At the PBEsol ΔSCF on r2SCAN geometries level, oxygen-site nitrogen adjacent to oxygen-site carbon in m-hafnia (charge +3, on the O site with 3 Hf at 2.04 to 2.14 Å, atom: Hf with 5 O at 2.00 to 2.11 Å, 1 N at 2.33 Å and 1 C at 2.47 Å, 2.3 Å from the defect) (remark: such values missed their lab check, which had only other elements; the frozen core may make Hf's shifts 10 to 20% too large) shows a Hf 4f BE shift vs. pristine crystal of 0.91 eV. At the LAK ΔSCF on r2SCAN geometries level, a Hf atom (bonded to 6 O at 1.95 to 2.20 Å; bonded to the added O; 3.9 Å into the amorphous HfO2 from the electrode's outer plane) at interstitial O (4.3 Å into the amorphous HfO2 from the electrode's outer plane) in a stack of TiN(001)/a-HfO2/TiN(001) stack with 5.2 extra O atoms per nm² (remark: atoms' shifts narrowly missed their lab check; one small model of the interface; the stack has a lower, rebuilt form; includes a wider rearrangement of the stack; atoms move off their sites; the shift's zero is unsure by a few tenths of an eV; the frozen core made Hf's shifts 21% too large in test molecules) shows a Hf 4f binding energy minus its average over sites 3 to 5.5 Å from the metal in amorphous HfO2 without the defect of -0.28 eV.